{"formula": "surface decomposition of Mo(C₆H₆)* to Mo* + C₆H₆* over Mo(111)", "xc": "harmonic transition-state theory on RPBE//rev-vdW-DF2", "remark": "the saddle has no imaginary mode on a rigid slab; an earlier saddle may be higher", "log10 of the forward rate coefficient in s⁻¹ at 200 °C": -0.6, "log10 of the forward rate coefficient in s⁻¹ at 300 °C": 1.7, "log10 of the forward rate coefficient in s⁻¹ at 400 °C": 3.3, "common logarithm of the rate constant of the back reaction in s⁻¹ per site, at 300 °C and unit coverages": 8.5}
{"formula": "reaction Ru(C2H5)Cp(CO)2* + O* → Ru(cyclo[CCHCHCHCH])(C2H5)(CO)2* + OH* on Ru(0001) precovered with 5.0 O per nm²", "case": "1.59 nm² surface supercell", "xc": "harmonic transition-state theory on RPBE//rev-vdW-DF2", "remark": "may be too fast, as any rise to the separated fragments isn't counted", "200 °C forward rate constant per site at unit coverages, log10(k/s⁻¹)": 2.6, "300 °C forward rate constant per site at unit coverages, log10(k/s⁻¹)": 4.3, "400 °C forward rate constant per site at unit coverages, log10(k/s⁻¹)": 5.5}